We ran r2SCAN+rVV10 on the band of the bend of OH bonded to three La (the 4th highest in wavenumber of 4 such; one mode per cell) at the reacting site after the step O-H* + O-HfCl3* → (O)2HfCl2* + HCl (earlier: HfCl4 binds at O-H and loses Cl as HCl) on hydroxylated h-La2O3(0001) slab carrying 10.0 OH groups per nm² (1.2 nm² cell) (remark: such values missed their lab check in r2SCAN+rVV10; one of several forms of this termination; the product may have lower forms; less sure, as it couples to atoms that were held) and found that its harmonic vibrational frequency is 435 cm⁻¹ and its harmonic frequency with H replaced by D is 333 cm⁻¹.
When the ligand transfer F* + CH3COOH → CH3COO* + HF, which hands CH3COO to a top Zr atom (originally bonded to 6 F) on β-ZrF4(100) slab (1.54 nm² cell) is calculated with RPBE//r2SCAN+rVV10 (remark: r2SCAN+rVV10 missed its lab check on barriers; a lower path may exist), the ΔE‡ relative to the adsorbed state is 1.64 eV, the E_TS relative to the separated reactants is 1.11 eV and the barrier for the reverse step, starting from the adsorbed products is 0.22 eV.
We ran rev-vdW-DF2 on the band of the symmetric Ti-Cl stretch of Cl bonded to Ru and Ti (mixed with the Ti-Cl stretch of Cl bonded to two Ru and Ti; Ru-Ti stretch of Ti bonded to three Cl and Ru; one mode per cell) at the reacting site after the step TiCl4 → TiCl3* + Cl* on bare Ru(0001) surface (1.0 nm² cell) (remark: not checked against measurements; the product may have lower forms) and found that its IR intensity per cell with the field normal to the surface is 5.6 km/mol.
We ran r2SCAN on the O_As substitutional at a three-Ga-backed As dangling-bond site near the HfO2/GaAs(110) interface (1.1 Å into the GaAs from interface 2, the lower (110) face of GaAs against HfO2) (remark: one site in one model; the defect moves or rebonds away from this site; not checked against measurements) and found that its passivation reaction energy (negative if exothermic) exchanging atoms with O2 molecules and grey As (Fermi level at mid-gap of GaAs) is -2.44 eV.
When Al_Y in C-type yttria (charge -1, spin 1/2, on the Y site with 6 O at a mean 2.28 Å, about C1 symmetry) is calculated with HSE06, the combined contribution of all aluminum atoms to the net spin magnetisation is 0.00 electrons, the combined contribution of all oxygen atoms to the net spin magnetisation is 0.38 electrons and the combined contribution of all yttrium atoms to the net spin magnetisation is 0.62 electrons.
We ran HISS on Cl on O's site in amorphous InGaZnO4 of low density (5.53 g/cm³) (at an O site originally bonded to Zn at 2.07 Å, In at 2.09 Å, In at 2.15 Å, Zn at 2.17 Å) (remark: a learned potential made the glass; not checked against measurements; one site in one model; one of its charges may have a lower form; includes a lasting rearrangement of the glass) and found that its (−/+) defect level below the bottom of the conduction band is -0.25 eV.
When water-induced Si–Si bond scission in the Si(OH)3-SiF3 cluster model of silicon in aqueous solution (3 further explicit waters, in pure water, associative path) is calculated with r2SCAN-D4/SMD//B3LYP-D4 (remark: this method missed its lab check), the overall free-energy barrier ΔG‡ (25 °C, largest climb from the reactants or any earlier minimum) is 60.6 kJ mol⁻¹ and the log10(k_Eyring/s⁻¹) per bond at 25 °C in pure water is 2.2.
We ran r2SCAN on an H atom (of a hydroxyl; nearest O at 0.987 and 1.71 Å; its O has Zn at 1.99 Å (which has 4 O), In at 2.15 Å (5 O), Zn at 2.32 Å (5 O)) at interstitial H (charge +1; as a hydroxyl; nearest metals Zn at 2.3 Å, Zn at 2.4 Å, In at 2.7 Å, Zn at 2.9 Å and In at 2.9 Å) in amorphous In-Zn oxide (In:Zn = 2:1) (remark: such values missed their lab check, which had only other elements; a learned potential made the glass) and found that its C_Q(²H) is 0.226 MHz and its quadrupolar asymmetry parameter η_Q is 0.04.
When the reaction F(g) → F(surface) on initially bare GaAs(110), after adsorbing 4.4 F per nm² (1.35 nm² cell) is calculated with rev-vdW-DF2//r2SCAN+rVV10 (remark: r2SCAN+rVV10 missed its lab check on metals; a rebuilt layer, which a real surface needn't reach), the mean ΔE_rxn from zero up to this coverage is -4.51 eV.
We ran transition-state theory on RPBE//r2SCAN+rVV10 on the etch step CH2F2(g) → CH2F (on 1 Ge) + F (on 1 Si) (CH2F2 breaking its C-F bond) on bare Si0.5Ge0.5(100), with buckled dimers (p(2×2)) (1.22 nm² cell) (remark: not checked against measurements; one random arrangement of the alloy) and found that its log10 of the reaction rate per free site in s⁻¹ from the gas phase at 1 Torr and 25 °C is -10.6, its log10 of the reaction rate per free site in s⁻¹ from the gas phase at 1 Torr and 250 °C is -5.4 and its log10 of the reaction rate per free site in s⁻¹ from the gas phase at 1 Torr and 600 °C is -2.3.
We ran PBEsol on randomly placed interstitial B atoms in CuAl2 in I4/mcm (11.9 per 100 lattice sites) (remark: the interstitials may not be on their most stable site) and found that its root mean square deviation (RMSD) of atomic positions from the lattice sites is 0.34 angstrom, its ε₁,max over all cells, relative to the perfect crystal at equal volume, ±2 points is 2.6 %, its mean number of aluminum neighbours around an interstitial is 4.9 and its mean number of copper neighbours around an interstitial is 2.4.
We ran rev-vdW-DF2//r2SCAN+rVV10 on the reaction HF(g) → F(surface) + 1/2 H2(g) on initially clean Cu(100) after adsorption of 3.9 F atoms per nm² (1.01 nm² cell) (remark: r2SCAN+rVV10 missed its lab check) and found that its mean ΔE_rxn from zero up to this coverage is -0.25 eV.
We ran r2SCAN+rVV10 on a t-ZrO2 (101) slab in vacuum (P42/nmc, 6 cation layers) (indexed on a 3.6 × 3.6 × 5.2 Å cell, with 2 H2O taken up on each face, doped with 1 La for Zr and 1 interstitial H per 45 Å² cell, dopants in the middle layers) (remark: not checked against measurements) and found that its ΔE_sol (host + hexagonal La2O3 + H2O → doped host + monoclinic ZrO2) is 0.137 eV per La.
When SiH3 adsorbed on Si-terminated CoSi2(111) precovered with 2.7 Me-amd per nm² (1.49 nm² cell, Me-amd: N,N'-dimethylacetamidinate) is calculated with optB88-vdW//rev-vdW-DF2 (remark: the same calculation in rev-vdW-DF2 missed its lab check on clean surfaces; the layer has a lower arrangement that the search missed; the clean surface's cell may differ in width), the ΔΔE_ads vs. clean surface (positive = weaker binding) is -0.35 eV.
When vacancy-mediated migration of Bi in ditungsten carbide in P-31m (on W's site, paired with a vacancy of W) is calculated with PBEsol on r2SCAN geometries (remark: not checked against measurements; the host rearranges differently round the pair and the lone vacancy), the solute–vacancy binding energy (positive = attractive) is 2.36 eV.
When the aqueous cleavage of the Si-O bond of Si(OH)2F-OH by OH⁻ (3 further explicit waters, etchant at 1 mol/L, associative path) is calculated with r2SCAN-D4/SMD//B3LYP-D4 (remark: this method missed its lab check), the Gibbs energy change ΔG for forming the prereaction complex from the separated reactants at 25 °C is -29.6 kJ mol⁻¹, the G(TS1) − G(separated reactants) for Si–O formation at 25 °C is 15.8 kJ mol⁻¹, the G_rel of the intermediate (adduct, 25 °C, separated reactants as reference) is -18.2 kJ mol⁻¹, the ΔG(separated reactants → TS2) for Si–O bond cleavage with 2 transfers of H at 25 °C is 16.9 kJ mol⁻¹ and the Gibbs free energy change from the separated reactants to the product complex at 25 °C is -30.0 kJ mol⁻¹.